First-principles data

- platinum palladium germanide Pt$_3$Pd$_5$Ge$_8$ in Pm, #6: DFT-PBE lattice constant a 5.812 Å, lattice constant b 3.679 Å, lattice constant c 12.51 Å, density 10.54 g/cm³, mean distance to the nearest neighbour 2.516 Å, β of the conventional cell 90.04 °